{"formula": "H_i point defect near the interface of a-La2O3 on a-SiO2", "case": "within amorphous SiO2, 3.5 Å off interface 2, attached to 1 O in charge state q = +1, to 1 Si in charge state q = -1", "xc": "DFT-r2SCAN", "remark": "one site in one model; a metastable level in HSE06; its depth differs with its charge; the same calculation in HSE06 missed its lab check", "transition level above valence band of amorphous La2O3 (0/-1) [eV]": 1.03}